Crystal, Case, Functional, Remark, "Isotropic 29Si hyperfine splitting constant of the atom bearing the most spin density, in the -1 charge state [MHz]"
interstitial O near the interface of Al2O3 on Si(001), "0.6 Å into the Si from interface 2, the lower (001) face of Si against Al2O3, bonded to 2 Si at charge 0, bonded to 2 Al at charge -2", HSE06, one site in one model; its depth differs with its charge; this method missed its lab check, -280.9